| crystal | symmetry | case | method | remark | result |
|---|---|---|---|---|---|
| amorphous form of Ga2O3 | - | Ga atom (bonded to 4 O; 3.46 Å from the defect) at an O vacancy with one H 3.0 Å away (charge -1; as H on metal; the missing O was bonded to 3 Ga; the metals nearest to the vacant site are Ga at 1.5 Å, Ga at 1.8 Å, Ga at 2.3 Å, Ga at 3.2 Å and Ga at 3.5 Å) | LAK on r2SCAN geometries | such values missed their lab check; a learned potential made the glass; metals trap two of the electrons | ⁷¹Ga C_Q 19.7 MHz |
| bare ruthenium (0001) substrate | - | band of the symmetric N-C stretch of CH3 bonded to N (one mode per cell) at the reacting site before the step NMe2* → MeN=CH2* + H* (earlier: NMe2 is adsorbed alone), cell area 1.0 nm² | rev-vdW-DF2 | such values missed their lab check in r2SCAN+rVV10 | ν̃_harm 900 1/cm |
| β-Si3N4(0001) with 6.0 NH2 and 6.0 NH per nm² | - | etch step (*N)2(*NH)Si(OH) + H2O(g) + H2O(g) → (*N)(*NH)Si(OH)2 + *NH + H2O(g) (H2O breaking the Si-N back bond (to *N), with a second H2O as the proton's relay), 1.50 nm² cell | r2SCAN+rVV10 | not checked against measurements | energy change on co-adsorbing the two unreacted molecules (negative means bound) -1.11 eV; reaction energy from separated reactants to separated products 0.88 eV; reaction energy from separated reactants to separated products at the most favorable site found 0.03 eV; energy of reaction from infinitely separated reactants to surface-bound products prior to desorption 0.53 eV |
| amorphous indium zinc oxide with an atomic In:Zn ratio of 1:2 | - | O atom (of a hydroxyl; neighbours Zn at 2.07 Å (which has 4 O), In at 2.16 Å (5 O), In at 2.20 Å (6 O); H at 0.966 Å; 0.97 Å from the defect) at interstitial H (charge +1; as a hydroxyl; nearest metals Zn at 2.5 Å, Zn at 2.6 Å, In at 2.6 Å, In at 2.6 Å and Zn at 2.8 Å), smeared by 1 eV, energy axis anchored to the peak position measured for ZnO | LAK with a full core hole on r2SCAN geometries | such values missed their lab check; a learned potential made the glass | photon energy at which the O K-edge absorption cross section first reaches 0.25 Mb 533.11 eV; O K-edge absorption centroid position in the 528–548 eV window 539.36 eV; energy position of peak 1 of 2 in the O K-edge X-ray absorption near-edge structure 535.9 eV; photon energy of O K-edge absorption peak 2 of 2 538.9 eV |
| OH–Si(111) with 100% coverage of the atop sites | - | In atom (in C2H6In; bonded to 2 C, and to O of the surface) of reacted InMe3 (split into C2H7InO (with OH from the slab, with no bond to the surface) and CH3 (on Si)), θ = 0.87 nm⁻² | r2SCAN ΔSCF on r2SCAN+rVV10 geometries | not checked against measurements; an idealized termination; other products may be lower; less sure, as electrons probably drifted into a level that the hole pulls down | In 3d5/2 core-level shift vs. In bonded to 3 C in gas-phase TMIn -0.30 eV; final-state term of the In 3d5/2 CLS (total minus initial-state part) relative to In bonded to 3 C in gaseous InMe3 -1.16 eV |
| amorphous multicomponent oxide with In, Ga and Zn cations in a mole ratio of 10:1:1 | - | O atom (bonded to 4 In at 2.08 to 2.39 Å), melt-quench model no. 5, without defects | r2SCAN with semicore states | such values missed their lab check; a learned potential made the glass; the sign means little, as η is near 1 | ¹⁷O quadrupole coupling C_Q (eQV_zz/h) -2.23 MHz |
| bulk ZnF2 | P42/mnm | etch reaction ZnF2(s) + 2 Htfac(g) → Zn(tfac)2(g) + 2 HF(g) (tfac = trifluoroacetylacetonate) | rev-vdW-DF2//r2SCAN+rVV10 | only r2SCAN+rVV10 has a lab check's verdict | overall reaction energy per removed atom 1.32 eV |
| amorphous gallium zinc oxide with an atomic Ga:Zn ratio of 1:1 | - | O atom (neighbours Ga at 1.83 Å (which has 4 O), Ga at 1.86 Å (4 O), Zn at 2.09 Å (3 O); 3.44 Å from the defect) at an O vacancy holding one H (charge 0; as H on metal; the missing O was bonded to 1 Ga and 3 Zn; nearest metals Zn at 1.8 Å, Ga at 1.9 Å, Zn at 1.9 Å, Zn at 2.0 Å and Zn at 3.7 Å) | DFT (r2SCAN) | not checked against measurements; a learned potential made the glass; it may ionize in a larger cell; this form is never the stable one in HSE06 | ¹⁷O isotropic hyperfine coupling constant -93.0 MHz; principal ¹⁷O hyperfine coupling constant of smallest magnitude -86.0 MHz; oxygen-17 principal hyperfine parameter A of intermediate magnitude -86.0 MHz; ¹⁷O hyperfine principal value (largest in magnitude) -107 MHz |
| Σ85 (11 7 0)[001] symmetric tilt grain boundary in bcc W | - | - | PBEsol + SOC + Landauer transport | the same calculation in r2SCAN missed its lab check | RA product 1.38 fΩ m²; average electron reflection coefficient 51.7 %; ballistic Landauer conductance per unit area 0.3756 ×10¹⁵ S/m² |
| reaction CuI* → Cu* + I* on Al-terminated θ-CuAl2(001) precovered with 19.2 H per nm² | - | surface cell area 1.46 nm² | optB88-vdW//rev-vdW-DF2 | this method puts whole depositions too far uphill; the layer rearranges into a higher form than its reference, and a lower one may exist | ΔE of reaction with adsorbates at infinite separation 0.02 eV |
| α-quartz GeO2 | P3121 | N on O's site next to interstitial H, charge +1, spin 1/2, about C1 symmetry, nucleus: O with 2 Ge at 1.73 to 1.75 Å, 2.77 Å from the atom with the most spin | r2SCAN on HSE06 geometries | in a test radical the isotropic part was over 25% off the all-electron value | ¹⁷O Fermi contact term -5.89 MHz; uniaxial hyperfine constant b of the oxygen-17 nucleus (A∥ = a + 2b) -6.11 MHz |
| reaction [CH3][N]1[SiH]2[N]([CH3])[C]12[CH3]* → cyclo[C(CH3)N(CH3)SiHN(CH3)]* on Ni/Si-terminated NiSi(010) (axes b < a < c) | - | - | rev-vdW-DF2 | it probably has a faster way to split; an earlier saddle may be higher; further bonds break past the saddle | Si-C separation at the saddle point for the dissociating bond 2.72 angstrom; imaginary frequency of the transition state (magnitude, rigid slab) 149 1/cm; transition-state net Bader charge of the adsorbate -1.00 e; zero-point energy contribution to the forward activation barrier -0.01 eV |
| homogeneous gas-phase protolytic reaction between W(NH2)2F4 and NH3 producing W(NH2)3F3 and HF | - | - | ωB97X-D3(BJ) | - | W–F interatomic distance for the bond that reacts in the first reactant 1.88 angstrom; Mayer bond index for the W-F bond that reacts in the first reactant 0.96; Hirshfeld charge q_W in reactant 1 0.86 e; r(H-N) for the reacting bond of reactant 2 1.01 angstrom; MBO of the reacting H–N bond in reactant 2 1.00 |
| ferroelectric o-phase (Pca21) Hf0.5Zr0.5O2 (001) layer between two grounded Mo (110) contacts | - | 8 cation planes, ordered cation sublattice, film's in-plane lattice imposed on bcc Mo, abrupt monodomain model, P taken from the cubic fluorite reference, top-interface N excess of 1/2 per topmost cation | LDA on r2SCAN+rVV10 geometries | not checked against measurements; such voltages were far off in lab checks, mostly with the wrong sign | built-in voltage V_bi (top minus bottom electron barrier, D = 0) 0.00 V |
| hexagonal NNb | P-6m2 | Mn substituting for N, element-rich limits at μ_i = μ_i(pure element) or where a vacancy formation energy reaches zero, other compounds neglected | RPBE on r2SCAN geometries | not checked against measurements | solution energy of Mn under Nb-rich conditions, relative to bulk Mn 4.59 eV; solution energy of Mn under N-rich conditions, relative to bulk Mn 6.50 eV |
| AlN(0001) with 75 % F coverage relative to top-layer Al | - | ligand transfer F* + Hacac → acac* + HF, which hands acac to a top Al atom (originally bonded to 3 N and 3 F), 1.33 nm² surface cell | rev-vdW-DF2//r2SCAN+rVV10 | r2SCAN+rVV10 missed its lab check on barriers; a bond has opened before the start, over an unknown barrier; other bonds change too; the barrier may be largely the molecule's release from another site; the polar slab has an unscreened field; the product has a lower form | overall activation barrier including product desorption (maximum energy increase from any state to a subsequent one) 1.73 eV |
| GaSb (F-43m) with C on 6.25% of the Sb sites (1.1×10²¹ cm⁻³) | - | periodic array of neutral dopants, at the undoped r2SCAN+rVV10 lattice, no spin-orbit coupling | HSE06 on r2SCAN geometries | not checked against measurements | p/N_A 1; calculated forbidden energy gap of the dopant-free host 0.838 eV |
| hydroxylated (-111)-oriented monoclinic HfO2 surface with 2.3 × 10¹⁴ terminal and 2.3 × 10¹⁴ bridging OH per cm² | - | band of the rock of CH3 bonded to In (the lower in wavenumber of 2 such; 2 modes per cell) at the reacting site after the step O-H* + InMe3 → O-InMe2* + CH4, cell area 1.3 nm² | r2SCAN+rVV10 | such values missed their lab check in r2SCAN+rVV10; noisy force constants; the product may have lower forms | lowest harmonic frequency in the band 657 1/cm; harmonic vibrational frequency of the band's highest mode 670 1/cm |
| orthorhombic CN4Si2 | Aea2 | Ba substituting for C | hybrid DFT (HSE06) | this charge state isn't settled | nearest-neighbour Ba–N distance, charge state +1 2.67 angstrom; Ba off-site displacement, q = +1 2.04 angstrom; nearest-neighbour Ba–N distance, charge state -1 2.46 angstrom; Ba off-site displacement, q = -1 1.90 angstrom; nearest-neighbour Ba–N distance, charge state -2 2.27 angstrom; Ba off-site displacement, q = -2 1.71 angstrom |
| β-ZrF4(100) slab with one ZrF4 unit added | - | reaction Zr(CF3COO)2* + 2 F* → ZrF2(CF3COO)2(g) at the added Zr atom (originally bonded to 6 F), 1.54 nm² surface cell | RPBE//r2SCAN+rVV10 | not checked against measurements | etch product desorption energy -0.23 eV |
| clean InAs (110) facet | - | reaction PH2C(CH3)3(g) → PHC(CH3)3* + H* (dissociative adsorption; PHC(CH3)3 goes to the In atom and H to the As atom) at two bonded surface atoms (bare In and bare As), 1.57 nm² surface cell | ωB97M-V//r2SCAN+rVV10 | not checked against measurements | E_ads of the unreacted molecule (negative = bound) -1.13 eV; reaction energy relative to the separated reactants -0.61 eV |
| the gas-phase addition Ta((CH3)3CN)(N(CH3)2)3 + SiH4 → Ta((CH3)3CNH)(N(CH3)2)3(SiH3) | - | - | transition-state theory with Eckart tunneling on ωB97M-V//ωB97X-D3(BJ) | not checked against measurements; may be far slower at low pressure | common logarithm of the limiting high-pressure reaction probability per collision at 100 °C -20.7; common logarithm of the limiting high-pressure reaction probability per collision at 200 °C -17.3; common logarithm of the limiting high-pressure reaction probability per collision at 300 °C -15.0; common logarithm of the limiting high-pressure reaction probability per collision at 400 °C -13.3 |
| breaking of the Sc-O bond in a cluster model of Sc2O3, ScF2(H2O)-OSc(OH)2(H2O), on reaction with HF2⁻ in the aqueous phase | - | 3 additional explicit waters, etchant concentration 1 mol/L, via initial coordination of the entering group to the metal | ωB97M-V/C-PCM//B3LYP-D4 | this method missed its lab check; includes the metal's uptake of water; the metal may hold too few waters; forms with a further bridge, which can be much lower, were left out | free-energy change from the separated reactants to the third intermediate at 25 °C (scissile bond intact, incoming non-water group coordinated to the metal) -152.3 kJ mol⁻¹; fourth transition-state free energy with respect to infinitely separated reactants (scandium–oxygen bond cleavage, 25 °C) -136.4 kJ mol⁻¹; ΔG of the product complex vs. separated reactants (25 °C) -174.5 kJ mol⁻¹ |
| amorphous La2O3 network | - | reaction La-O + NH3 → La-NH2 + H-O of one molecule with one La-O bond, at one 2.55 Å bond picked for a low transition state, with the attacked La bonded to 6 O, and the leaving O to 4 La at angles of 89°, 94° and 122° to the bond, in the product | r2SCAN+rVV10 | a learned potential made the glass; other bonds change too; the attacked bond doesn't fully break | q_Bader(attacked La) 2.08 e; Bader charge of the leaving oxygen -1.39 e; Bader charge of the molecule-derived N -1.48 e; q_Bader(transferred H) 0.60 e |
| gas-phase dissociative ionization e⁻ + TeMePh → TePh⁺ + CH3 + 2 e⁻ | - | - | PBE0-D3(BJ)//ωB97X-D3(BJ) | not checked against measurements | 0 K thermochemical threshold energy 9.99 eV |
| hydroxylated α-Al2O3(0001) slab carrying 15.3 bridging OH groups per square nanometer of surface | - | O atom (in C3H8AlO2; bonded to C and Al; accepting an H bond from O) of the adsorbed product of the step O-AlMe(OiPr)* + H2O → O-Al(OH)(OiPr)* + CH4 (earlier: AlMe2(OiPr) monomer binds at O-H and loses Me as CH4), θ = 0.73 nm⁻² | r2SCAN on r2SCAN+rVV10 geometries | the product may have lower forms | number of electrons gained by the adsorbate on core-hole formation from Bader analysis, which overestimates the charge transfer 0.15 |
| wurtzite GaN | - | W interstitial, charge +1, spin 1/2, about Cs symmetry, nucleus: Ga with 4 N at 1.89 to 1.98 Å and 1 W at 2.71 Å, 2.71 Å from the atom with the most spin | r2SCAN on HSE06 geometries | the isotropic part lacks core polarization; in a test radical the isotropic part was over 25% off the all-electron value | Fermi contact term for ⁶⁹Ga -18.4 MHz; ⁶⁹Ga anisotropic hyperfine parameter b (A∥ = a + 2b) 2.45 MHz |
| cubic RuSi | Pm-3m | uniaxial tension along [111] superimposed on a constant hydrostatic pressure of 4 GPa, other stress components relaxed, stress and strain relative to the hydrostatic state | DFT (r2SCAN) | - | true axial stress σ_t under 1% tensile strain 2.26 GPa; true axial stress σ_t under 2.5% tensile strain 5.72 GPa; true axial stress σ_t under 5% tensile strain 10.9 GPa; true axial stress σ_t under 7.5% tensile strain 15.1 GPa |
| bare iridium (111) substrate | - | band of the Ir-C stretch of CH2 bonded to C and Ir (mixed with the skeletal bend at CH bonded to two C, Ir and Pt; skeletal bend at C bonded to three C and Pt; one mode per cell) at the reacting site after the step Pt(MeCp)Me3 → C9H15Pt* + H* (Pt(MeCp)Me3 dissociates at a C-H bond of the ring's methyl), cell area 1.0 nm² | DFT-PBEsol | not checked against measurements; the product may have lower forms | per-cell infrared absorption intensity for light polarized normal to the surface 9.8 km/mol |
| zinc-blende InP | - | Cr substituting for In, charge-neutral, N↑ − N↓ = 3 | PBEsol (partly with r2SCAN force constants) + T-matrix and Boltzmann transport | the same calculation in r2SCAN missed its lab check; leaves out scattering by the defect's spin or reorientation; rough, as it's largely extrapolated to long waves; rough, as its electronic state depends on the k-points; sensitive to a small gap between the defect's levels | lattice thermal conductivity (LTC) with 1 × 10^21 defects/cm^3 at T = 300 K 3.01 W/(m·K) |
| tetragonal ordered In0.5Al0.5P | P-4m2 | Ba substituting for Al | DD-RSH-CAM | a further charge may be stable; this method missed its lab check | lowest stable defect charge state -1 e |
| trigonal Al3Ni2 | P-3m1 | vacancy-assisted Mn migration, substituting for Ni, as a complex with a vacant Ni site | DFT (r2SCAN) | not checked against measurements | E_b(solute–vacancy), with E_b > 0 for attraction 0.14 eV |